formula	case	method	remark	initial-state Bader charge of Si (no core hole) [e]	final-state Bader charge of Si, including the core-hole charge [e]
bare C54-TiSi2(001)	surface Si atom (bonded to Si and 4 Ti, and to W of the adsorbate; 0.1 Å below the adsorbate-free surface's top heavy atom; one of 2 alike) beside intact adsorbed WCl5, coverage 0.64 per nm²	r2SCAN on r2SCAN+rVV10 geometries	the thin slab distorts; the surface is metastable, as it has a lower form; at best metastable, as a reacted form is lower	-0.35	-1.00